Simulation summary

[optB88-vdW] ordered Ge0.5Si6.5C (Cm), V_Si^{0} center (site 8 of 10), 32-atom cell: mean density of states in a window of roughly ±0.4 eV centred on E_F = 0.165 states/eV per atom
[DFT (PBEsol)] AsCuMg (P3m1) (remark: without LO-TO splitting): highest phonon wavenumber at q = 0 (without LO–TO splitting) = 307 1/cm
[PBEsol+DMFT] 1T-VS2 (P-3m1), Cl substituting for S, 1 in 18: long-time d-shell moment in the paramagnet (maximum over sites) = 0.532 μB, largest instantaneous d-shell magnetic moment = 1.879 μB
[r2SCAN+SOC] Al3Cu2NiZr3 (P31m): mean density of states in a window of roughly ±0.4 eV centred on E_F = 0.520 states/eV per atom